1. caesium dichlorobromide (CsBrCl<sub>2</sub>) (space group P6<sub>3</sub>/mmc, No. 194), +2% biaxial strain in the (0001) plane: DFT-PBEsol strain energy E<sub>s</sub> 1.007 meV/atom, mean biaxial stress (tension positive) 0.188 GPa
2. NpTe2 (space group P4/nmm): mBEEF (remark: doubtful: it includes the strain energy of another functional's geometry) enthalpy of formation -0.5 eV atom⁻¹
3. BaCuTeF (space group P4/nmm): WC calculated energy band gap 0.8 eV [observed: band gap = 2.3 eV (298 K, bulk sample)]
4. Cu<sub>2</sub>ZrTe<sub>3</sub> (space group P2<sub>1</sub>/m, No. 11): r2SCAN+D3(BJ) mean atomic volume 26 Å³ per atom